Computed values

We ran DFT-r2SCAN on CuHgSI (Pna21) and found that its heat of formation is -0.4 eV per atom. When tetragonal YRhBi2 (P4/nmm) is calculated with r2SCAN+SOC, the calculated energy band gap is 0.0 eV. We ran DFT-HSE06 on a (100)-oriented surface of tetragonal SrGaAlSe4 (P4/nbm) (slab thickness = 11.5 Å) and found that its calculated minimum direct band gap is 3.182 eV. We ran rVV10 on monoclinic CuRuBr6 (C2/m) (remark: doubtful) and found that its mean atomic volume is 27 Å³/atom. When a sheet of Sn3S4Se2 (C2/m) (1 layer) is calculated with r2SCAN+D3(BJ), the cleavage energy E_cl is 0.3 J/m². We ran DFT-r2SCAN on V_Ga[0] (site 4 of 5) in a sheet of InGa5TeSe5 (36-atom simulation cell) and found that its geometric thickness (center to center of the outermost atoms) is 5.155 Å, its average nearest-neighbor outward relaxation at the defect site is 0.160 Å and its displacement d_max of the most displaced host atom is 0.780 Å. When V_K[0] in monoclinic ordered Rb1.5K0.5AgP (Pm) (32-atom supercell, referenced to the pure elements) is calculated with BLYP (remark: doubtful: it includes the strain energy of another functional's geometry), the E_form is 0.9 eV. We ran MEAM (force field) on monoclinic NiCu6 (C2/m) (remark: without LO-TO splitting) and found that its highest Γ-point phonon frequency is 247 cm⁻¹. We ran r2SCAN+rVV10 on ScPt3Ga3 (R-3) and found that its mean atomic volume is 16 Å³/atom. When Au_Pd[0] (next to 10 Au and 2 Pd) in monoclinic Pd3Au7 (C2/m) (supercell size: 30 atoms, chemical potential limit: Au-rich) is calculated with BEEF-vdW (remark: doubtful: it includes the strain energy of another functional's geometry), the E_form is 0.1 eV. When V_Pd[0] in rhombohedral Ca2Pd3Ag (R-3m) (24-atom simulation cell) is calculated with DFT-r2SCAN, the average nearest-neighbor outward relaxation at the defect site is -0.031 Å and the displacement d_max of the most displaced host atom is 0.081 Å. We ran r2SCAN+SOC on orthorhombic Y6Zn5Al (Cmmm) and found that its DOS within ~0.4 eV of E_F is 0.728 states/eV per atom.